Computed values

crystal; case; theory; remark; result
(0001) face of ruthenium with 25% of its hcp hollows filled by oxygen in a 2×2 superstructure; "surface Ru atom (bonded to H and 9 Ru; 1.2 Å below the adsorbate-free surface's top heavy atom) beside the adsorbed product of the step NH3 → NH2* + H* (NH3 dissociates at a bond to H), coverage = 0.99/nm2"; RPBE ΔSCF on r2SCAN+rVV10 geometries; the product may have lower forms; "ruthenium 3d5/2 electron binding energy below the Fermi level after calibration against a single experimental peak 279.54 eV; ruthenium 3d5/2 core-electron binding energy shift (ΔCEBE) from the same level in the substrate -0.45 eV"
bare W(110); "Ru atom (in C8H8O2Ru; bonded to 6 C, and to 2 W of the surface) of reacted tricarbonyl(1,3-cyclohexadiene)ruthenium (split into C8H8O2Ru (on W) and CO (on W)), coverage 0.88 per nm²"; PBEsol ΔSCF on r2SCAN+rVV10 geometries; "its lab check passed, but had no case like this; its calibration, in a metal, may not carry over; other products may be lower; less sure for a transition metal in a compound"; ruthenium 3d5/2 electron binding energy below the Fermi level after calibration against a single experimental peak 280.06 eV
bare RuAl(110); "surface Ru atom (bonded to 6 Al and 4 Ru, and to Cl of the adsorbate; level with the adsorbate-free surface's top heavy atom; one of 3 alike) beside reacted SnCl4 (split into Cl2Sn (on Ru) and 2 × Cl (on Al and Ru)), coverage 1.00 per nm²"; PBEsol ΔSCF on r2SCAN+rVV10 geometries; "its lab check passed, but had no case like this; its calibration, in a metal, may not carry over; other products may be lower"; ruthenium 3d5/2 electron binding energy below the Fermi level after calibration against a single experimental peak 278.67 eV
bare Pt(111); "Ru atom (in O3Ru; bonded to 3 O, and to Pt of the surface) of the adsorbed product of the step RuO4 → RuO3* + O*, coverage 0.94 per nm²"; RPBE ΔSCF on r2SCAN+rVV10 geometries; "its lab check passed, but had no case like this; the program warned about the relaxation's electronic state; its calibration, in a metal, may not carry over; the product may have lower forms; less sure for a transition metal in a compound"; ruthenium 3d5/2 electron binding energy below the Fermi level after calibration against a single experimental peak 282.06 eV